{"formula": "Dy6 O12 W1", "sg": "R3̄", "xc": "r2SCAN meta-GGA", "remark": "4f moments left out", "magnetization M [μ_B/atom]": 0.00}
{"formula": "Lu7 O32 Tl1 Y8", "sg": "Cm", "xc": "r2SCAN meta-GGA", "magnetization M [μ_B/atom]": 0.00}
{"formula": "Te2 Zr1", "sg": "P3̄m1", "xc": "vdW-DF3-opt2", "magnetization M [μ_B/atom]": 0.00}
{"formula": "Er1 Ge1 Pd2", "sg": "Pnma", "xc": "r2SCAN meta-GGA", "remark": "4f moments left out", "magnetization M [μ_B/atom]": 0.00}
{"formula": "Ca1 Nb1 O4", "sg": "P2₁/c", "xc": "HSE06 hybrid DFT", "magnetization M [μ_B/atom]": 0.00}
{"formula": "La2 Sb1 Sn1", "sg": "Cmcm", "xc": "r2SCAN meta-GGA", "magnetization M [μ_B/atom]": 0.00}
{"formula": "Ni3 Ru1 V4 Zr4", "sg": "Pm", "xc": "r2SCAN meta-GGA", "remark": "the magnetic order is undecided", "magnetization M [μ_B/atom]": 0.22}
{"formula": "Ga4 In2 O9", "sg": "C2/m", "xc": "r2SCAN meta-GGA", "magnetization M [μ_B/atom]": 0.00}
{"formula": "As3 Br1 Mn2 O6", "sg": "P2/c", "xc": "r2SCAN+U+rVV10", "magnetization M [μ_B/atom]": 0.00}
{"formula": "In1 P1 S4", "sg": "I4̄", "xc": "r2SCAN+rVV10", "magnetization M [μ_B/atom]": 0.00}
{"formula": "Bi2 Li1 Rh1", "sg": "P3̄m1", "xc": "r2SCAN meta-GGA", "magnetization M [μ_B/atom]": 0.00}
{"formula": "Cu4Ge", "sg": "I4/m", "xc": "OFR2", "magnetization M [μ_B/atom]": 0.00}
{"formula": "CaTa3NbO11", "sg": "P6322", "xc": "r2SCAN meta-GGA", "magnetization M [μ_B/atom]": 0.00}
{"formula": "C14 Laves phase NbFe2", "sg": "P63/mmc", "xc": "r2SCAN meta-GGA", "magnetization M [μ_B/atom]": 1.48}
{"formula": "Co3 Pt5", "sg": "Cmmm", "xc": "r2SCAN meta-GGA", "magnetization M [μ_B/atom]": 1.03}
{"formula": "2H-BaMnO₃", "sg": "P6₃/mmc", "xc": "r2SCAN+U", "magnetization M [μ_B/atom]": 0.00}